We ran r²SCAN on HSE06 geometries on the vacancy-Cu pair ($\mathrm{v_{O}}$–$\mathrm{Cu_{Zn}}$) in zinc monoxide (charge +2, spin 1/2, about Cs symmetry, nucleus: O with 4 Zn at 1.97 to 1.98 Å, 5.07 Å from the atom with the most spin) (remark: in a test radical the isotropic part was over 25% off the all-electron value) and found that its isotropic ¹⁷O hyperfine coupling a is -2.30 MHz and its axial ¹⁷O hyperfine coupling b (A∥ = a + 2b) is -1.43 MHz.